Simulation summary

With r²SCAN+rVV10, we obtain for hexafluoroacetylacetone (enol) adsorbed on hydroxylated monoclinic HfO2(-111), with 2.3 terminal OH and 2.3 bridging OH per nm² (molecular adsorption, coverage 0.76 nm⁻²) (remark: at best metastable, as a reacted form is lower in r2SCAN+rVV10; a bond of the surface opens) a largest change in carbon-fluorine bond length on adsorption of 0.055 Å.